Calculated properties

O vacancy with added 2 H near the interface of amorphous Al2O3 on ZnO(11-20), 0.5 Å into the a-Al₂O₃ from interface 1 by HISS (remark: one site in one model; a metastable level in HSE06; the same calculation in HSE06 missed its lab check) => (+1/0) charge transition level above the VBM of ZnO 1.49 eV